We ran LAK with a full core hole on r2SCAN geometries on an O atom (neighbours In at 2.09 Å (which has 4 O), In at 2.17 Å (6 O), In at 2.24 Å (6 O), In at 2.31 Å (6 O)) in amorphous ternary oxide containing indium and zinc in a mole ratio of 2 to 1 (defect-free, quenched sample 1, 1 eV broadening, energy scale calibrated to ZnO's measured peak) (remark: such values missed their lab check; a learned potential made the glass) and found that its X-ray absorption onset E_onset at the O K edge (0.25 Mb criterion) is 531.40 eV, its intensity-weighted mean energy of the O K-edge absorption (528–548 eV) is 538.16 eV, its X-ray absorption peak energy E_p (O K edge, 1st of 2 peaks) is 533.3 eV and its absorption peak position E_peak at the O K edge (peak 2 of 2) is 537.7 eV.
We ran r2SCAN with half a core hole on an O atom (of a hydroxyl; neighbours In at 2.15 Å (which has 6 O), In at 2.19 Å (6 O), In at 2.48 Å (6 O); H at 0.964 Å; 0.96 Å from the defect) at interstitial H (charge +1; as a hydroxyl; nearest metals In at 2.6 Å, Zn at 2.7 Å, In at 2.8 Å, Ga at 3.0 Å and In at 3.1 Å) in low-density a-InGaZnO4 model with ρ = 5.53 g·cm⁻³ (1 eV broadening, energy scale calibrated to ZnO's measured peak) (remark: such values missed their lab check; a learned potential made the glass) and found that its X-ray absorption onset E_onset at the O K edge (0.25 Mb criterion) is 533.47 eV, its intensity-weighted mean energy of the O K-edge absorption (528–548 eV) is 540.13 eV, its X-ray absorption peak energy E_p (O K edge, 1st of 3 peaks) is 535.2 eV, its absorption peak position E_peak at the O K edge (peak 2 of 3) is 541.4 eV and its O K-edge absorption peak energy (3rd of 3 peaks) is 545.9 eV.
When an O atom (neighbours Zn at 1.92 Å (which has 4 O), Ga at 1.95 Å (4 O), In at 2.19 Å (5 O), In at 2.46 Å (6 O); 2.85 Å from the defect) at an O vacancy (charge 0; the missing O was bonded to 1 In and 2 Ga; nearest metals Ga at 1.6 Å, In at 1.7 Å, Ga at 2.2 Å, Zn at 2.9 Å and In at 3.1 Å) in amorphous In-Ga-Zn oxide (In:Ga:Zn = 2:3:1) (1 eV broadening, energy scale calibrated to ZnO's measured peak) is calculated with LAK with a full core hole on r2SCAN geometries (remark: such values missed their lab check; a learned potential made the glass), the X-ray absorption onset E_onset at the O K edge (0.25 Mb criterion) is 531.94 eV, the intensity-weighted mean energy of the O K-edge absorption (528–548 eV) is 538.02 eV, the X-ray absorption peak energy E_p (O K edge, 1st of 3 peaks) is 533.0 eV, the absorption peak position E_peak at the O K edge (peak 2 of 3) is 536.1 eV and the O K-edge absorption peak energy (3rd of 3 peaks) is 540.7 eV.
We ran LAK with a full core hole on r2SCAN geometries on an O atom (neighbours In at 2.15 Å (which has 5 O), In at 2.23 Å (5 O), In at 2.29 Å (6 O), In at 2.33 Å (5 O)) in amorphous In-Ga-Zn-O (In:Ga:Zn = 10:1:1) (defect-free, quenched sample 6, 1 eV broadening, energy scale calibrated to ZnO's measured peak) (remark: such values missed their lab check; a learned potential made the glass) and found that its X-ray absorption onset E_onset at the O K edge (0.25 Mb criterion) is 531.15 eV, its intensity-weighted mean energy of the O K-edge absorption (528–548 eV) is 537.91 eV, its X-ray absorption peak energy E_p (O K edge, 1st of 2 peaks) is 532.7 eV and its absorption peak position E_peak at the O K edge (peak 2 of 2) is 537.8 eV.
When an O atom (neighbours Zn at 1.96 Å (which has 4 O), Zn at 1.97 Å (4 O), In at 2.18 Å (6 O), In at 2.23 Å (5 O)) in amorphous In-Ga-Zn oxide (In:Ga:Zn = 2:2:1) (defect-free, quenched sample 5, 1 eV broadening, energy scale calibrated to ZnO's measured peak) is calculated with r2SCAN with half a core hole (remark: such values missed their lab check; a learned potential made the glass), the X-ray absorption onset E_onset at the O K edge (0.25 Mb criterion) is 531.91 eV, the intensity-weighted mean energy of the O K-edge absorption (528–548 eV) is 538.56 eV, the X-ray absorption peak energy E_p (O K edge, 1st of 2 peaks) is 533.9 eV and the absorption peak position E_peak at the O K edge (peak 2 of 2) is 536.5 eV.
We ran r2SCAN with half a core hole on an O atom (neighbours Ga at 1.85 Å (which has 4 O), Zn at 1.97 Å (4 O), Zn at 2.01 Å (4 O), Zn at 2.03 Å (3 O); 3.35 Å from the defect) at an O vacancy (charge 0; the missing O was bonded to 4 Zn; nearest metals Zn at 1.5 Å, Zn at 1.7 Å, Zn at 2.4 Å, Zn at 2.9 Å and Zn at 3.0 Å) in amorphous Ga-Zn oxide (Ga:Zn = 1:5) (1 eV broadening, energy scale calibrated to ZnO's measured peak) (remark: such values missed their lab check; a learned potential made the glass; includes a lasting rearrangement of the glass) and found that its X-ray absorption onset E_onset at the O K edge (0.25 Mb criterion) is 532.63 eV, its intensity-weighted mean energy of the O K-edge absorption (528–548 eV) is 538.97 eV and its photon energy hν of the single maximum in the O K-edge photoabsorption cross-section is 538.3 eV.
When an O atom (of a hydroxyl; neighbours Ga at 1.84 Å (which has 4 O), Ga at 1.93 Å (5 O); H at 1.008 Å; 1.01 Å from the defect) at interstitial H (charge +1; as a hydroxyl; nearest metals Ga at 2.3 Å, Ga at 2.5 Å, Ga at 2.5 Å, Ga at 2.7 Å and Zn at 2.8 Å) in amorphous ternary oxide containing gallium and zinc in a mole ratio of 2 to 1 (1 eV broadening, energy scale calibrated to ZnO's measured peak) is calculated with LAK with a full core hole on r2SCAN geometries (remark: such values missed their lab check; a learned potential made the glass; includes a lasting rearrangement of the glass), the X-ray absorption onset E_onset at the O K edge (0.25 Mb criterion) is 534.10 eV, the intensity-weighted mean energy of the O K-edge absorption (528–548 eV) is 540.17 eV, the X-ray absorption peak energy E_p (O K edge, 1st of 2 peaks) is 536.2 eV and the absorption peak position E_peak at the O K edge (peak 2 of 2) is 538.7 eV.
We ran r2SCAN with a full core hole on a random O atom in amorphous In-Ga-Zn-O (In:Ga:Zn = 2:1:3) (defect-free) (remark: such values missed their lab check; a learned potential made the glass) and found that its O K-edge XAS onset energy averaged over the 5 sites coordinated by 2 In, 1 Ga and 1 Zn (at a cross section of 0.25 Mb, broadened by 1 eV, aligned to the experimental ZnO peak) is 532.16 eV, its mean O K-edge absorption threshold energy over the 8 sites coordinated to 2 In and 2 Zn (defined at 0.25 Mb, 1 eV broadening, energy axis calibrated on the measured ZnO peak) is 531.71 eV, its mean O K-edge absorption threshold energy over the 6 sites coordinated to 3 In and 1 Zn (defined at 0.25 Mb, 1 eV broadening, energy axis calibrated on the measured ZnO peak) is 531.72 eV, its O K-edge XAS onset energy averaged over the 4 sites coordinated by 1 In, 1 Ga and 1 Zn (at a cross section of 0.25 Mb, broadened by 1 eV, aligned to the experimental ZnO peak) is 531.94 eV, its O K-edge XAS onset energy averaged over the 11 sites coordinated by 1 In, 1 Ga and 2 Zn (at a cross section of 0.25 Mb, broadened by 1 eV, aligned to the experimental ZnO peak) is 532.40 eV and its mean O K-edge absorption threshold energy over the 4 sites coordinated to 1 In and 3 Zn (defined at 0.25 Mb, 1 eV broadening, energy axis calibrated on the measured ZnO peak) is 531.90 eV.
When an O atom (neighbours Zn at 1.99 Å (which has 4 O), In at 2.21 Å (5 O), In at 2.26 Å (6 O), In at 2.35 Å (6 O)) in amorphous In-Ga-Zn-O (In:Ga:Zn = 5:1:3) (defect-free, quenched sample 6, 1 eV broadening, energy scale calibrated to ZnO's measured peak) is calculated with r2SCAN with a full core hole (remark: such values missed their lab check; a learned potential made the glass), the X-ray absorption onset E_onset at the O K edge (0.25 Mb criterion) is 531.38 eV, the intensity-weighted mean energy of the O K-edge absorption (528–548 eV) is 537.93 eV, the X-ray absorption peak energy E_p (O K edge, 1st of 3 peaks) is 532.9 eV, the absorption peak position E_peak at the O K edge (peak 2 of 3) is 536.9 eV and the O K-edge absorption peak energy (3rd of 3 peaks) is 543.8 eV.
We ran LAK with a full core hole on r2SCAN geometries on an O atom (neighbours Zn at 1.92 Å (which has 4 O), Zn at 1.99 Å (4 O), Zn at 2.06 Å (4 O), In at 2.28 Å (6 O)) in amorphous ternary oxide containing indium and zinc in a mole ratio of 1 to 2 (defect-free, quenched sample 5, 1 eV broadening, energy scale calibrated to ZnO's measured peak) (remark: such values missed their lab check; a learned potential made the glass) and found that its X-ray absorption onset E_onset at the O K edge (0.25 Mb criterion) is 531.83 eV, its intensity-weighted mean energy of the O K-edge absorption (528–548 eV) is 538.29 eV, its X-ray absorption peak energy E_p (O K edge, 1st of 3 peaks) is 534.4 eV, its absorption peak position E_peak at the O K edge (peak 2 of 3) is 538.3 eV and its O K-edge absorption peak energy (3rd of 3 peaks) is 545.5 eV.
We ran r2SCAN with a full core hole on an O atom (neighbours Ga at 1.89 Å (which has 4 O), Ga at 1.90 Å (4 O), Ga at 2.02 Å (4 O); 1.98 Å from the defect) at an O vacancy (charge 0; the missing O was bonded to 3 Ga; nearest metals Ga at 1.5 Å, Ga at 1.7 Å, Ga at 1.9 Å, Ga at 3.6 Å and Ga at 3.6 Å) in amorphous In-Ga oxide (In:Ga = 1:5) (1 eV broadening, energy scale calibrated to ZnO's measured peak) (remark: such values missed their lab check; a learned potential made the glass) and found that its X-ray absorption onset E_onset at the O K edge (0.25 Mb criterion) is 531.72 eV, its intensity-weighted mean energy of the O K-edge absorption (528–548 eV) is 538.86 eV, its X-ray absorption peak energy E_p (O K edge, 1st of 4 peaks) is 533.4 eV, its absorption peak position E_peak at the O K edge (peak 2 of 4) is 538.0 eV, its O K-edge absorption peak energy (3rd of 4 peaks) is 540.3 eV and its photon energy of the 4th of 4 absorption maxima at the oxygen K edge is 541.8 eV.
We ran LAK with a full core hole on r2SCAN geometries on an O atom (neighbours Zn at 1.93 Å (which has 4 O), Zn at 1.99 Å (4 O), Zn at 2.04 Å (4 O), Zn at 2.07 Å (5 O)) in amorphous ternary oxide containing indium and zinc in a mole ratio of 1 to 5 (defect-free, quenched sample 2, 1 eV broadening, energy scale calibrated to ZnO's measured peak) (remark: such values missed their lab check; a learned potential made the glass) and found that its X-ray absorption onset E_onset at the O K edge (0.25 Mb criterion) is 531.72 eV, its intensity-weighted mean energy of the O K-edge absorption (528–548 eV) is 538.49 eV, its X-ray absorption peak energy E_p (O K edge, 1st of 4 peaks) is 534.6 eV, its absorption peak position E_peak at the O K edge (peak 2 of 4) is 536.4 eV, its O K-edge absorption peak energy (3rd of 4 peaks) is 540.8 eV and its photon energy of the 4th of 4 absorption maxima at the oxygen K edge is 545.4 eV.
We ran LAK with a full core hole on r2SCAN geometries on an O atom (neighbours Ga at 1.85 Å (which has 4 O), Ga at 1.92 Å (4 O), Ga at 1.97 Å (4 O); 1.42 Å from the defect) at an O vacancy (charge +2; the missing O was bonded to 3 Ga; nearest metals Ga at 2.0 Å, Ga at 2.2 Å, Ga at 2.2 Å, Ga at 3.1 Å and Ga at 3.6 Å) in amorphous ternary oxide containing gallium and zinc in a mole ratio of 5 to 1 (1 eV broadening, energy scale calibrated to ZnO's measured peak) (remark: such values missed their lab check; a learned potential made the glass) and found that its X-ray absorption onset E_onset at the O K edge (0.25 Mb criterion) is 532.81 eV, its intensity-weighted mean energy of the O K-edge absorption (528–548 eV) is 538.77 eV, its X-ray absorption peak energy E_p (O K edge, 1st of 3 peaks) is 534.4 eV, its absorption peak position E_peak at the O K edge (peak 2 of 3) is 539.2 eV and its O K-edge absorption peak energy (3rd of 3 peaks) is 541.2 eV.
We ran r2SCAN with a full core hole on an O atom (neighbours Ga at 2.02 Å (which has 5 O), Ga at 2.02 Å (5 O), In at 2.11 Å (5 O), In at 2.36 Å (6 O); 3.03 Å from the defect) at an O vacancy (charge 0; the missing O was bonded to 2 In and 2 Ga; nearest metals In at 1.8 Å, Ga at 1.8 Å, In at 2.1 Å, Ga at 2.3 Å and Ga at 3.7 Å) in amorphous In-Ga oxide (In:Ga = 2:1) (1 eV broadening, energy scale calibrated to ZnO's measured peak) (remark: such values missed their lab check; a learned potential made the glass) and found that its X-ray absorption onset E_onset at the O K edge (0.25 Mb criterion) is 531.70 eV, its intensity-weighted mean energy of the O K-edge absorption (528–548 eV) is 538.59 eV, its X-ray absorption peak energy E_p (O K edge, 1st of 3 peaks) is 533.4 eV, its absorption peak position E_peak at the O K edge (peak 2 of 3) is 537.9 eV and its O K-edge absorption peak energy (3rd of 3 peaks) is 540.3 eV.
We ran LAK with a full core hole on r2SCAN geometries on an O atom (neighbours Ga at 1.85 Å (which has 4 O), Ga at 1.93 Å (5 O), In at 2.17 Å (6 O)) in amorphous In-Ga-Zn-O (In:Ga:Zn = 3:2:1) (defect-free, quenched sample 7, 1 eV broadening, energy scale calibrated to ZnO's measured peak) (remark: such values missed their lab check; a learned potential made the glass) and found that its X-ray absorption onset E_onset at the O K edge (0.25 Mb criterion) is 532.17 eV, its intensity-weighted mean energy of the O K-edge absorption (528–548 eV) is 538.60 eV, its X-ray absorption peak energy E_p (O K edge, 1st of 3 peaks) is 533.9 eV, its absorption peak position E_peak at the O K edge (peak 2 of 3) is 537.0 eV and its O K-edge absorption peak energy (3rd of 3 peaks) is 541.5 eV.
We ran r2SCAN with half a core hole on the O atom (of those within 4 Å) whose 1s level changes most at an O vacancy (charge 0) in amorphous In-Ga-Zn-O (In:Ga:Zn = 4:2:3) (remark: such values missed their lab check; a learned potential made the glass; some sites may ionize in a larger cell; some sites include a lasting rearrangement of the glass) and found that its O K-edge XAS onset energy averaged over the 4 sites coordinated by 1 In, 1 Ga and 1 Zn (at a cross section of 0.25 Mb, broadened by 1 eV, aligned to the experimental ZnO peak) is 531.48 eV, its mean O K-edge centroid energy for 23 sites (528–548 eV window, 1 eV broadening, calibrated against the experimental ZnO peak) is 538.60 eV, its lowest O K-edge XAS centroid among 23 sites (528–548 eV window, 1 eV broadening, aligned to the experimental peak of ZnO) is 538.02 eV, its highest O K-edge XAS centroid among 23 sites (528–548 eV window, 1 eV broadening, aligned to the experimental peak of ZnO) is 539.15 eV, its O K-edge centroid scatter (1σ, 23 sites) is 0.31 eV and its centroid of the O K-edge X-ray absorption spectrum between 528 and 548 eV, broadened by 1 eV, aligned to the experimental peak of ZnO and averaged over the 3 sites where O is coordinated by 2 In, 1 Ga and 1 Zn is 538.69 eV.
We ran LAK with a full core hole on r2SCAN geometries on an O atom (neighbours Ga at 1.95 Å (which has 5 O), Zn at 2.01 Å (4 O), In at 2.14 Å (6 O), Zn at 2.17 Å (6 O)) in amorphous In-Ga-Zn-O (In:Ga:Zn = 2:1:1) (defect-free, quenched sample 8, 1 eV broadening, energy scale calibrated to ZnO's measured peak) (remark: such values missed their lab check; a learned potential made the glass) and found that its X-ray absorption onset E_onset at the O K edge (0.25 Mb criterion) is 532.11 eV, its intensity-weighted mean energy of the O K-edge absorption (528–548 eV) is 538.08 eV, its X-ray absorption peak energy E_p (O K edge, 1st of 3 peaks) is 534.7 eV, its absorption peak position E_peak at the O K edge (peak 2 of 3) is 538.7 eV and its O K-edge absorption peak energy (3rd of 3 peaks) is 545.3 eV.
When an O atom (neighbours Ga at 1.81 Å (which has 4 O), Ga at 1.81 Å (4 O), Zn at 2.07 Å (4 O); 3.29 Å from the defect) at an O vacancy (charge +2; the missing O was bonded to 2 Ga and 1 Zn; nearest metals Ga at 1.6 Å, Ga at 2.0 Å, Zn at 2.0 Å, Zn at 3.0 Å and Zn at 3.4 Å) in amorphous ternary oxide containing gallium and zinc in a mole ratio of 1 to 1 (1 eV broadening, energy scale calibrated to ZnO's measured peak) is calculated with LAK with a full core hole on r2SCAN geometries (remark: such values missed their lab check; a learned potential made the glass; includes a lasting rearrangement of the glass), the X-ray absorption onset E_onset at the O K edge (0.25 Mb criterion) is 532.52 eV, the intensity-weighted mean energy of the O K-edge absorption (528–548 eV) is 538.98 eV, the X-ray absorption peak energy E_p (O K edge, 1st of 2 peaks) is 536.7 eV and the absorption peak position E_peak at the O K edge (peak 2 of 2) is 546.2 eV.
When an O atom (neighbours Ga at 1.88 Å (which has 4 O), In at 2.06 Å (5 O), In at 2.30 Å (6 O); 2.24 Å from the defect) at an O vacancy (charge +2; the missing O was bonded to 2 In and 1 Ga; nearest metals Ga at 2.0 Å, In at 2.2 Å, In at 2.5 Å, Ga at 3.3 Å and Zn at 3.6 Å) in amorphous In-Ga-Zn-O (In:Ga:Zn = 2:1:2) (1 eV broadening, energy scale calibrated to ZnO's measured peak) is calculated with LAK with a full core hole on r2SCAN geometries (remark: such values missed their lab check; a learned potential made the glass; includes a lasting rearrangement of the glass), the X-ray absorption onset E_onset at the O K edge (0.25 Mb criterion) is 530.80 eV, the intensity-weighted mean energy of the O K-edge absorption (528–548 eV) is 538.40 eV, the X-ray absorption peak energy E_p (O K edge, 1st of 4 peaks) is 534.7 eV, the absorption peak position E_peak at the O K edge (peak 2 of 4) is 537.7 eV, the O K-edge absorption peak energy (3rd of 4 peaks) is 541.3 eV and the photon energy of the 4th of 4 absorption maxima at the oxygen K edge is 547.0 eV.
We ran r2SCAN with half a core hole on an O atom (neighbours Ga at 1.85 Å (which has 5 O), Ga at 1.89 Å (5 O), In at 2.28 Å (5 O)) in amorphous ternary oxide containing indium and gallium in a mole ratio of 1 to 2 (defect-free, quenched sample 3, 1 eV broadening, energy scale calibrated to ZnO's measured peak) (remark: such values missed their lab check; a learned potential made the glass) and found that its X-ray absorption onset E_onset at the O K edge (0.25 Mb criterion) is 532.54 eV, its intensity-weighted mean energy of the O K-edge absorption (528–548 eV) is 539.09 eV, its X-ray absorption peak energy E_p (O K edge, 1st of 3 peaks) is 536.0 eV, its absorption peak position E_peak at the O K edge (peak 2 of 3) is 538.2 eV and its O K-edge absorption peak energy (3rd of 3 peaks) is 544.3 eV.
When the mean spectrum of 8 random O atoms in amorphous In-Ga-Zn-O (In:Ga:Zn = 5:1:6) (defect-free, quenched sample 6, 1 eV broadening, energy scale calibrated to ZnO's measured peak) is calculated with r2SCAN with half a core hole (remark: such values missed their lab check; a learned potential made the glass), the X-ray absorption onset E_onset at the O K edge (0.25 Mb criterion) is 531.61 eV, the intensity-weighted mean energy of the O K-edge absorption (528–548 eV) is 538.60 eV, the X-ray absorption peak energy E_p (O K edge, 1st of 2 peaks) is 534.3 eV and the absorption peak position E_peak at the O K edge (peak 2 of 2) is 537.2 eV.
When an O atom (neighbours Ga at 1.91 Å (which has 4 O), In at 2.15 Å (6 O), In at 2.18 Å (6 O), In at 2.41 Å (6 O)) in amorphous In-Ga-Zn oxide (In:Ga:Zn = 1:4:1) (defect-free, quenched sample 4, 1 eV broadening, energy scale calibrated to ZnO's measured peak) is calculated with r2SCAN with half a core hole (remark: such values missed their lab check; a learned potential made the glass), the X-ray absorption onset E_onset at the O K edge (0.25 Mb criterion) is 532.22 eV, the intensity-weighted mean energy of the O K-edge absorption (528–548 eV) is 538.58 eV, the X-ray absorption peak energy E_p (O K edge, 1st of 2 peaks) is 533.9 eV and the absorption peak position E_peak at the O K edge (peak 2 of 2) is 538.7 eV.
When an O atom (neighbours Zn at 2.01 Å (which has 4 O), Zn at 2.05 Å (4 O), Zn at 2.06 Å (4 O), In at 2.18 Å (5 O)) in amorphous ternary oxide containing indium and zinc in a mole ratio of 1 to 3 (defect-free, quenched sample 5, 1 eV broadening, energy scale calibrated to ZnO's measured peak) is calculated with r2SCAN with half a core hole (remark: such values missed their lab check; a learned potential made the glass), the X-ray absorption onset E_onset at the O K edge (0.25 Mb criterion) is 531.44 eV, the intensity-weighted mean energy of the O K-edge absorption (528–548 eV) is 538.59 eV, the X-ray absorption peak energy E_p (O K edge, 1st of 3 peaks) is 533.9 eV, the absorption peak position E_peak at the O K edge (peak 2 of 3) is 539.5 eV and the O K-edge absorption peak energy (3rd of 3 peaks) is 543.7 eV.
We ran r2SCAN with a full core hole on an O atom (neighbours Zn at 1.93 Å (which has 4 O), Zn at 2.01 Å (4 O), Zn at 2.03 Å (4 O), Zn at 2.27 Å (4 O)) in amorphous Ga-Zn oxide (Ga:Zn = 1:2) (defect-free, quenched sample 1, 1 eV broadening, energy scale calibrated to ZnO's measured peak) (remark: such values missed their lab check; a learned potential made the glass) and found that its X-ray absorption onset E_onset at the O K edge (0.25 Mb criterion) is 531.68 eV, its intensity-weighted mean energy of the O K-edge absorption (528–548 eV) is 538.13 eV, its X-ray absorption peak energy E_p (O K edge, 1st of 2 peaks) is 533.8 eV and its absorption peak position E_peak at the O K edge (peak 2 of 2) is 537.0 eV.
We ran r2SCAN with a full core hole on an O atom (neighbours Ga at 1.85 Å (which has 5 O), In at 2.09 Å (5 O), In at 2.21 Å (6 O)) in amorphous In-Ga-Zn oxide (In:Ga:Zn = 3:1:1) (defect-free, quenched sample 7, 1 eV broadening, energy scale calibrated to ZnO's measured peak) (remark: such values missed their lab check; a learned potential made the glass) and found that its X-ray absorption onset E_onset at the O K edge (0.25 Mb criterion) is 531.37 eV, its intensity-weighted mean energy of the O K-edge absorption (528–548 eV) is 538.67 eV, its X-ray absorption peak energy E_p (O K edge, 1st of 3 peaks) is 533.3 eV, its absorption peak position E_peak at the O K edge (peak 2 of 3) is 538.3 eV and its O K-edge absorption peak energy (3rd of 3 peaks) is 546.2 eV.
When an O atom (neighbours Ga at 1.84 Å (which has 4 O), Ga at 1.88 Å (4 O), Zn at 1.95 Å (4 O)) in amorphous In-Ga-Zn-O (In:Ga:Zn = 1:1:2) (defect-free, quenched sample 7, 1 eV broadening, energy scale calibrated to ZnO's measured peak) is calculated with r2SCAN with half a core hole (remark: such values missed their lab check; a learned potential made the glass), the X-ray absorption onset E_onset at the O K edge (0.25 Mb criterion) is 532.62 eV, the intensity-weighted mean energy of the O K-edge absorption (528–548 eV) is 539.16 eV, the X-ray absorption peak energy E_p (O K edge, 1st of 3 peaks) is 534.9 eV, the absorption peak position E_peak at the O K edge (peak 2 of 3) is 537.6 eV and the O K-edge absorption peak energy (3rd of 3 peaks) is 540.8 eV.
We ran r2SCAN with a full core hole on an O atom (neighbours Ga at 1.93 Å (which has 3 O), Ga at 1.97 Å (4 O), Zn at 2.10 Å (5 O), In at 2.27 Å (5 O); 2.87 Å from the defect) at an O vacancy (charge 0; the missing O was bonded to 2 Ga and 1 Zn; nearest metals Ga at 1.5 Å, Ga at 1.5 Å, Zn at 2.0 Å, Ga at 2.9 Å and Zn at 3.5 Å) in amorphous In-Ga-Zn-O (In:Ga:Zn = 1:3:2) (1 eV broadening, energy scale calibrated to ZnO's measured peak) (remark: such values missed their lab check; a learned potential made the glass) and found that its X-ray absorption onset E_onset at the O K edge (0.25 Mb criterion) is 532.12 eV, its intensity-weighted mean energy of the O K-edge absorption (528–548 eV) is 538.33 eV, its X-ray absorption peak energy E_p (O K edge, 1st of 3 peaks) is 534.9 eV, its absorption peak position E_peak at the O K edge (peak 2 of 3) is 536.6 eV and its O K-edge absorption peak energy (3rd of 3 peaks) is 538.7 eV.
We ran r2SCAN with a full core hole on an O atom (neighbours Ga at 1.86 Å (which has 4 O), Zn at 1.96 Å (4 O), In at 2.07 Å (5 O)) in amorphous In-Ga-Zn-O (In:Ga:Zn = 4:1:1) (defect-free, quenched sample 7, 1 eV broadening, energy scale calibrated to ZnO's measured peak) (remark: such values missed their lab check; a learned potential made the glass) and found that its X-ray absorption onset E_onset at the O K edge (0.25 Mb criterion) is 531.97 eV, its intensity-weighted mean energy of the O K-edge absorption (528–548 eV) is 538.68 eV, its X-ray absorption peak energy E_p (O K edge, 1st of 3 peaks) is 534.6 eV, its absorption peak position E_peak at the O K edge (peak 2 of 3) is 536.4 eV and its O K-edge absorption peak energy (3rd of 3 peaks) is 544.6 eV.
When an O atom (of a hydroxyl; neighbours Ga at 2.03 Å (which has 5 O), Zn at 2.04 Å (4 O), In at 2.16 Å (6 O); H at 0.994 Å; 0.99 Å from the defect) at interstitial H (charge +1; as a hydroxyl; nearest metals Zn at 2.4 Å, Ga at 2.5 Å, In at 2.7 Å, Zn at 2.8 Å and Zn at 2.9 Å) in amorphous In-Ga-Zn oxide (In:Ga:Zn = 1:2:1) (1 eV broadening, energy scale calibrated to ZnO's measured peak) is calculated with r2SCAN with a full core hole (remark: such values missed their lab check; a learned potential made the glass), the X-ray absorption onset E_onset at the O K edge (0.25 Mb criterion) is 534.19 eV, the intensity-weighted mean energy of the O K-edge absorption (528–548 eV) is 539.73 eV, the X-ray absorption peak energy E_p (O K edge, 1st of 3 peaks) is 536.8 eV, the absorption peak position E_peak at the O K edge (peak 2 of 3) is 538.5 eV and the O K-edge absorption peak energy (3rd of 3 peaks) is 540.8 eV.
We ran LAK with a full core hole on r2SCAN geometries on an O atom (neighbours In at 2.05 Å (which has 5 O), In at 2.11 Å (6 O), In at 2.12 Å (5 O)) in amorphous In-Ga oxide (In:Ga = 3:1) (defect-free, quenched sample 8, 1 eV broadening, energy scale calibrated to ZnO's measured peak) (remark: such values missed their lab check; a learned potential made the glass) and found that its X-ray absorption onset E_onset at the O K edge (0.25 Mb criterion) is 531.24 eV, its intensity-weighted mean energy of the O K-edge absorption (528–548 eV) is 538.34 eV, its X-ray absorption peak energy E_p (O K edge, 1st of 5 peaks) is 532.9 eV, its absorption peak position E_peak at the O K edge (peak 2 of 5) is 535.6 eV, its O K-edge absorption peak energy (3rd of 5 peaks) is 539.3 eV and its photon energy of the 4th of 5 absorption maxima at the oxygen K edge is 541.5 eV.
When an O atom (neighbours In at 2.06 Å (which has 6 O), In at 2.07 Å (6 O), In at 2.20 Å (6 O)) in amorphous ternary oxide containing indium and zinc in a mole ratio of 5 to 1 (defect-free, quenched sample 3, 1 eV broadening, energy scale calibrated to ZnO's measured peak) is calculated with LAK with a full core hole on r2SCAN geometries (remark: such values missed their lab check; a learned potential made the glass), the X-ray absorption onset E_onset at the O K edge (0.25 Mb criterion) is 531.32 eV, the intensity-weighted mean energy of the O K-edge absorption (528–548 eV) is 538.25 eV, the X-ray absorption peak energy E_p (O K edge, 1st of 2 peaks) is 533.1 eV and the absorption peak position E_peak at the O K edge (peak 2 of 2) is 536.3 eV.